Computed values

PdSe2Br6 (P-1), at 1 GPa; M06-2X; calculated bandgap 4.64 eV
hexagonal NbAuAl (P63/mmc); r2SCAN-L; DOS near EF (about ±0.2 eV) 0.682 states/eV per atom